DFT results

With B2GP-PLYP-D3(BJ)//ωB97X-D3(BJ), we obtain for the gas-phase dissociation NsBu2 → CH3CHNCH(CH3)CH2CH3 + C2H5 (parent molecule: di-sec-butylaminyl radical) (remark: not checked against measurements) a bond dissociation energy D_0 of 0.66 eV.
With r2SCAN meta-GGA, we obtain for a stack of amorphous HfO2 between TiN(001) electrodes with 5.2 more O per nm² (interface 1) (remark: one small model of the interface; the same calculation in HSE06 failed its lab check) a barrier for electron emission from the metal Fermi level to the oxide conduction band edge of 2.38 eV.
With scalar-relativistic r2SCAN, we obtain for an isolated neutral Sr–Mo atom pair (lowest electronic state found, the interaction energy over the bare nuclei's repulsion) (remark: not checked against measurements) a φ(r = 0.3 Å) of 0.128, a φ(r = 0.4 Å) of 0.0810, a φ(r = 0.45 Å) of 0.0653, a φ(r = 0.5 Å) of 0.0518, a φ(r = 0.6 Å) of 0.0342 and a φ(r = 0.7 Å) of 0.0239.
Calculations on the gas-phase reaction SiI2 → SiI + I with RPBE//PBE0-D3(BJ) yield a ΔHr(T = 298 K) of 252.8 kJ mol⁻¹.
With DFT-LDA, we obtain for wurtzite Al0.75Sc0.25N doped with 8.33% B on the cation sites ((0001) film at -3% biaxial strain, one quasi-random Al32Sc12B4N48 cell, single domain) (remark: the same calculation in r2SCAN+rVV10 missed its lab check) a piezoelectric modulus d33,f of a laterally clamped film along the surface normal of 5.90 pm/V.
With harmonic transition-state theory on r2SCAN+rVV10//rev-vdW-DF2, we obtain for the reaction Rh(chd)* + O* → Rh* + cyclo[CH(O)CHCH2CH2CHCH]* on Rh(211) (chd: 1,3-cyclohexadiene) (remark: the same calculation in rev-vdW-DF2 missed its lab check on barriers; the barrier may be too low, as DFT didn't follow the whole path; the slab's lower magnetic state isn't used) a log₁₀(k1/s⁻¹), forward step, per site with θ = 1 for each adsorbed reactant, T = 200 °C of -16.3, a log₁₀(k1/s⁻¹), forward step, per site with θ = 1 for each adsorbed reactant, T = 300 °C of -11.2, a log₁₀(k1/s⁻¹), forward step, per site with θ = 1 for each adsorbed reactant, T = 400 °C of -7.6 and a log10 kb (s⁻¹ per site, unit coverages) at 300 °C of 1.8.
Calculations on gaseous AsOBr3⁺ (doublet, cation of: tribromooxoarsenic) with ωB97X-D3(BJ) yield an As–O interatomic distance of 1.737 Å, an arsenic–bromine distance (centre to ligand) of 2.214 Å, a minimum bond angle θ(Br–As–Br) of 111 deg, a largest ∠Br–As–Br of 113 deg, a Br-As-O bond angle (min.) of 99 deg and a largest Br–As–O bond angle of 110 deg.
With B3LYP-D4/C-PCM, we obtain for the second transition state in the aqueous cleavage of the Si-N bond of Si(NHSiH3)3-NH2 (a cluster model of silicon nitride) by HO2⁻ (keeping its O-O bond) (3 further explicit waters, etchant at 1 mol/L, associative path; at this point: H transfer) a Si–N distance to the leaving group of 1.833 Å and a magnitude of the imaginary vibrational frequency of 779 cm⁻¹.